First-principles data

TiSi (space group Pnma), Cr migration by the vacancy mechanism, on Ti's site, paired with a vacancy of Ti, axes b < c < a by r2SCAN (remark: not checked against measurements; activation energies built on it missed their lab check) => activation energy for migration in the [010] direction 3.15 eV, upper bound on the migration barrier for three-dimensional diffusion 3.62 eV, highest saddle-point energy for solute jumps, relative to the most stable solute–vacancy pair 2.47 eV
orthorhombic zirconium disilicide (space group Cmcm), Pt diffusion via vacancies, Si-site substitution with a V_Si partner, c < a < b setting by optB86b-vdW on r²SCAN geometries (remark: not checked against measurements; activation energies built on it missed their lab check) => activation energy for migration in the [001] direction 1.72 eV, upper-bound migration barrier for diffusion in the (010) plane 1.80 eV, upper bound on the migration barrier for three-dimensional diffusion 2.30 eV, highest saddle-point energy for solute jumps, relative to the most stable solute–vacancy pair 1.58 eV
cubic IrAl (space group Pm3̄m), Ag diffusion via vacancies, substituting for Al, as a complex with a vacant Al site by r2SCAN (remark: not checked against measurements; the ideal crystal is unstable in this method; activation energies built on it missed their lab check) => Em (3D) 2.63 eV, highest saddle-point energy for solute jumps, relative to the most stable solute–vacancy pair 2.63 eV
hexagonal titanium carbosilicide (space group P6₃/mmc), Be diffusion via vacancies, substituting for Si, as a complex with a vacant Si site by RPBE on r²SCAN geometries (remark: not checked against measurements; activation energies built on it missed their lab check) => migration barrier within the (001) plane 0.77 eV, highest saddle-point energy for solute jumps, relative to the most stable solute–vacancy pair 0.72 eV
diffusion of the Ir self-interstitial along the coincidence interface of IrAl(110) with O-terminated α-quartz SiO2(0001), 10:6 heterointerface supercell, azimuthal angle 0°, misfit strain of 1.4% and -0.6% accommodated in SiO₂ by RPBE (remark: the same calculation in r2SCAN missed its lab check; an idealized interface; metastable, as the host can rebuild around the defect) => energy barrier to migration along [001] 1.33 eV, energy barrier to migration along [11̄0] 1.04 eV, minimum migration barrier over directions, relative to the bulk value 0.47 eV, migration barrier in the easiest direction minus the bulk's, plus the segregation energy -4.99 eV
cubic ruthenium monosilicide (space group Pm3̄m), Zn diffusion via vacancies, substituting for Si, as a complex with a vacant Si site by r2SCAN (remark: not checked against measurements; activation energies built on it missed their lab check) => Em (3D) 1.98 eV, highest saddle-point energy for solute jumps, relative to the most stable solute–vacancy pair 1.98 eV
hexagonal niobium(III) nitride (space group P6̄m2), Pd diffusion via vacancies, substituting for Nb, as a complex with a vacant Nb site by RPBE on r²SCAN geometries (remark: not checked against measurements; activation energies built on it missed their lab check) => migration barrier within the (001) plane 2.08 eV, upper bound on the migration barrier for three-dimensional diffusion 3.03 eV, highest saddle-point energy for solute jumps, relative to the most stable solute–vacancy pair 1.69 eV
Pd2Si (space group P-62m), Ge migration by the vacancy mechanism, on Pd's site, paired with a vacancy of Pd by PBEsol on r²SCAN geometries (remark: not checked against measurements; activation energies built on it missed their lab check) => migration barrier within the (001) plane 1.26 eV, upper bound on the migration barrier for three-dimensional diffusion 1.93 eV, highest saddle-point energy for solute jumps, relative to the most stable solute–vacancy pair 0.99 eV
hexagonal molybdenum monophosphide (space group P6̄m2), Fe diffusion via vacancies, substituting for Mo, as a complex with a vacant Mo site by r2SCAN (remark: not checked against measurements; activation energies built on it missed their lab check) => migration barrier within the (001) plane 3.82 eV, upper bound on the migration barrier for three-dimensional diffusion 5.22 eV, highest saddle-point energy for solute jumps, relative to the most stable solute–vacancy pair 1.47 eV
rutile tin(IV) oxide (space group P4₂/mnm), diffusion of the Nb_{Sn}-V_{Sn} complex, path: the lowest for long-range travel along one line, charge -3 by r2SCAN (remark: not checked against measurements) => migration energy 3.86 eV, migration volume (positive if pressure raises the barrier) 0.3 Å3, ∂Em/∂ε_biax in the (001) plane, tensile strain positive -34 meV/%, (∂Em/∂ε)_min over orientations, uniaxial stress along [100], tension positive -110 meV/%, max. dE_m/dε over orientations (uniaxial stress ∥ [100], tensile ε > 0) 96 meV/%
orthorhombic titanium disilicide (space group Cmcm), interstitial Zn diffusion, b > c > a by RPBE on r²SCAN geometries (remark: not checked against measurements) => activation energy for migration in the [100] direction 1.39 eV, migration barrier within the (010) plane 1.48 eV, Em (3D) 2.18 eV, transition-state solution energy of Zn, highest saddle, vs. elemental bulk Zn 4.93 eV
hexagonal Ta₂AlC (space group P6₃/mmc), Cd diffusion via vacancies, substituting for Al, as a complex with a vacant Al site by r2SCAN (remark: not checked against measurements; activation energies built on it missed their lab check) => migration barrier within the (001) plane 0.69 eV, highest saddle-point energy for solute jumps, relative to the most stable solute–vacancy pair 0.55 eV
hexagonal niobium diboride (space group P6/mmm), interstitial Al diffusion by RPBE on r²SCAN geometries (remark: not checked against measurements) => migration barrier within the (001) plane 3.42 eV, upper bound on the migration barrier for three-dimensional diffusion 3.58 eV, transition-state solution energy of Al, highest saddle, vs. elemental bulk Al 11.20 eV, true interstitial energy above the ground-state configuration on a host lattice site 3.21 eV, direct interstitial hopping barrier (no intermediate substitutional configuration) 0.29 eV
diffusion of the interstitial O along the coincidence interface of C54 TiSi2(001) with bcc Ta(110), matched at 6:15 surface cells, rotated by 10.7°, Ta strained by 1.6% and 0.2%, with a the shortest axis and c the longest by PBEsol (remark: the same calculation in r2SCAN missed its lab check; an idealized interface; the defect probably lies lower away from the interface) => energy barrier to migration along [110] 1.82 eV, migration barrier in the plane, perpendicular to [110] 1.82 eV, minimum migration barrier over directions, relative to the bulk value 1.47 eV, migration barrier in the easiest direction minus the bulk's, plus the segregation energy -1.24 eV
diffusion of the pair of substitutional Cl and a vacancy on Rh sites along the Σ5 (310)[001] symmetric tilt grain boundary in CsCl-type RhAl by PBEsol (remark: not checked against measurements) => energy barrier to migration along [001] 2.07 eV, energy barrier to migration along [13̄0] 4.60 eV, minimum migration barrier over directions, relative to the bulk value -1.63 eV, migration barrier in the easiest direction minus the bulk's, plus the segregation energy -3.74 eV
hexagonal hafnium diboride (space group P6/mmm), interstitial Ir diffusion by RPBE on r²SCAN geometries (remark: not checked against measurements) => migration barrier within the (001) plane 4.14 eV, upper bound on the migration barrier for three-dimensional diffusion 4.44 eV, true interstitial energy above the ground-state configuration on a host lattice site 3.76 eV, direct interstitial hopping barrier (no intermediate substitutional configuration) 0.38 eV